cubic BAs (F-43m), Si on B's site by DFT-r2SCAN => Bader charge of the Si atom (defect charge +1) 2.05 e
anatase titanium(IV) oxide, silicon substituting for oxygen by DFT-r2SCAN => Bader charge of the Si atom (defect charge +6) 3.33 e, Bader charge of the Si atom (defect charge +4) 2.55 e
amorphous SiO2 (1.4 free OH per nm²), top Si atom (originally bonded to 4 O) carrying 2 OCH3 (the surface has 2 H on its O atoms), periodic surface cell, 1.45 nm² in area by r2SCAN+rVV10 (remark: another bridge of the slab opens too; one patch of a glass that a learned potential made; the site is in a strained three-membered ring; the surface is metastable, as it has a lower form) => Bader charge of the Si atom 3.34 e, total Bader charge of the ligands -1.62 e, outward displacement of the Si atom 0.68 Å, length of the Si atom's shortest bond to the surface 1.63 Å, number of the Si atom's remaining bonds to the surface 2
zinc-blende gallium monoarsenide, silicon interstitial by DFT-r2SCAN => Bader charge of the Si atom (defect charge +2) 0.56 e
bixbyite In2O3 (Ia-3), interstitial Si by DFT-r2SCAN => Bader charge of the Si atom (defect charge +4) 3.30 e
rhombohedral ordered PbZr0.5Ti0.5O3 (R3m, no. 160), silicon substituting for zirconium by DFT-r2SCAN (remark: this charge state isn't settled) => Bader charge of the Si atom (defect charge -2) 2.30 e
cubic zinc monoselenide, silicon substituting for selenium by DFT-r2SCAN (remark: this charge state isn't settled) => Bader charge of the Si atom (defect charge +1) -0.03 e, Bader charge of the Si atom (defect charge 0) -0.21 e
rhombohedral molybdenum(IV) sulfide, silicon substituting for sulfur, lattice site of multiplicity 3 and Wyckoff letter a, bonded to 3 Mo, bond lengths averaging 2.40 Å by r2SCAN+rVV10 (remark: this charge state isn't settled) => Bader charge of the Si atom (defect charge 0) 0.24 e
zinc-blende cadmium(II) sulfide, silicon interstitial by DFT-r2SCAN => Bader charge of the Si atom (defect charge 0) 0.77 e
w-aluminium nitride, silicon substituting for nitrogen by DFT-r2SCAN (remark: this charge state isn't settled) => Bader charge of the Si atom (defect charge +2) -1.13 e
polar orthorhombic zirconium oxide, silicon interstitial by DFT-r2SCAN (remark: this charge state isn't settled) => Bader charge of the Si atom (defect charge -1) 0.91 e, Bader charge of the Si atom (defect charge -2) 0.07 e
zinc-blende boron monophosphide (F-43m, no. 216), silicon substituting for phosphorus by DFT-r2SCAN => Bader charge of the Si atom (defect charge 0) 2.20 e, Bader charge of the Si atom (defect charge -1) 2.26 e
BN (F-43m), interstitial Si by DFT-r2SCAN (remark: the guest may have taken a host atom's site; may be far off, from a poor partition) => Bader charge of the Si atom (defect charge +2) 3.23 e, Bader charge of the Si atom (defect charge 0) 3.15 e
cubic SrTiO3 (Pm-3m), Si on Ti's site by DFT-r2SCAN => Bader charge of the Si atom (defect charge +2) 3.33 e, Bader charge of the Si atom (defect charge 0) 3.30 e
bixbyite dysprosium(III) oxide, silicon interstitial by DFT-r2SCAN => Bader charge of the Si atom (defect charge +4) 3.29 e, Bader charge of the Si atom (defect charge +2) 1.83 e, Bader charge of the Si atom (defect charge 0) 0.57 e
Si in place of Ti in a stack of (001) monoclinic HfO2 between (001) Ti3AlC electrodes, in the terminating plane of the electrode at interface 1, site with 4 Al, 1 C and 1 O bonded neighbors, sheet density 7.5×10¹³ cm⁻² by DFT-HSE06 (remark: one site in one model; includes another atom's leaving its site; run without spin) => Bader charge of the Si atom -0.52 e
rutile magnesium difluoride (P42/mnm, no. 136), silicon interstitial by DFT-r2SCAN (remark: the guest may have taken a host atom's site) => Bader charge of the Si atom (defect charge +2) 1.88 e